silver thiogallate (AgGaS2) (space group P3m1) (ε_[11-20] = -3%, uniaxial) was studied in HISS, where its calculated band gap equals 2.08 eV. In experiments on unstrained AgGaS2 (I-42d), the band gap is 2.75 eV (298 K).
hexagonal close-packed lutetium (ε_[11-20] = -0.75%, uniaxial) was studied in r²SCAN, where its calculated band gap equals 0.00 eV. Experimentally, unstrained Lu (P63/mmc) has a band gap of 0 eV (a metal, no gap).
Within HSE06, U3ReO12 (space group Im-3m) ((110)-plane biaxial strain: +0.75%) (remark: doubtful) is found to have a calculated band gap of 0.24 eV.
Within vdW-DF2, In3P2Sb (space group I4/mmm) (at 3 gigapascals) is found to have a calculated band gap of 0.00 eV.